Simulation summary

r2SCAN predicts that cadmium telluride (#216) ((111)[11-2] shear loading, all other σ_ij = 0) (remark: this method missed its lab check; another distortion may set in much earlier) has an ideal shear strength (first maximum of the true stress) of 2.08 GPa and a theoretical shear strength normalised by the shear modulus of 0.198.
a mean-field microkinetic model on optB88-vdW//rev-vdW-DF2 (worse than guessing on published processes) gives thermal ALD of RhSi on Si-terminated MnP-type RhSi(011) (axes b < a < c) from RhH(PF3)4, then SiH3Cl (doses: 10 Pa for 2 s then 100 Pa for 10 s, with 5 s purges) (remark: this model missed its lab check; growth from the precursor alone may be false; no growth of RhSi, with solid SiP favoured; that may be false, as this functional puts deposition too far uphill) a net Rh GPC at 100 °C of 0.00 atoms/nm², a net Si GPC at 100 °C of 0.00 atoms/nm², a net Rh GPC at 300 °C of 0.063 atoms/nm² and a net Si GPC at 300 °C of 0.084 atoms/nm².
r2SCAN-D4//ωB97X-D3(BJ) gives the gas-phase ion-pair dissociation e⁻ + PtCl(CO)2 → Pt(CO)2⁺ + Cl⁻ + e⁻ (remark: not checked against measurements) a reaction threshold energy from thermochemistry at 0 K of 8.04 eV.
PBEsol on r2SCAN geometries predicts that vacancy-assisted Ag migration in titanium nitride (#225) (substitutional on the Ti site, paired with a Ti vacancy, chemical potentials limited by the elemental phases or spontaneous vacancy formation, competing compounds neglected) (remark: the same calculation in r2SCAN missed its lab check; diffusion in real samples may be far faster) has a diffusion activation energy at the equilibrium vacancy concentration under Ti-rich conditions of 5.95 eV and a diffusion activation energy at the equilibrium vacancy concentration under N-rich conditions of 3.41 eV.
HSE06-D3//r2SCAN+rVV10 gives Si2H6 adsorbed on amorphous Al2O3 with 7.2 F per nm² (molecular adsorption, coverage 0.90 nm⁻²) (remark: not checked against measurements; one small patch, and a learned potential made the glass; the surface is metastable, as it has a lower form) an E_slab+ads − E_slab − E_ads,free of -0.71 eV.
r2SCAN+rVV10 predicts that Ba:HfO2 in the non-polar Pbcn phase, with Ba on 3.12% of cation sites and compensating V_O on 1.56% of O sites (polar-phase (001) in-plane lattice, ε_∥ = -3%, this phase in its lowest-energy epitaxial orientation, single quasirandom Hf31BaO63 supercell) (remark: not checked against measurements) has an energy relative to the polar orthorhombic Pca2_1 film of 9.4 meV per formula unit.
PBE0-D3(BJ) gives the gas-phase reaction ZnEt2 → ZnHEt + C2H4 (remark: not checked against measurements) a one-step activation enthalpy at 298 K of 184.2 kJ/mol and a single-step entropy of activation, ΔS‡, at 298 K and 1 bar of -16 J/(mol K).
ωB97M-V//PBE0-D3(BJ) predicts that the gas-phase reaction PMe2(vinyl) → PMe2 + vinyl (remark: not checked against measurements) has a bond-breaking enthalpy at 298 K of 349.4 kJ/mol, a reaction free energy at 298 K and 1 bar of 296 kJ/mol, a reaction free energy at 500 K and 1 bar of 260 kJ/mol and a reaction free energy at 700 K and 1 bar of 224 kJ/mol.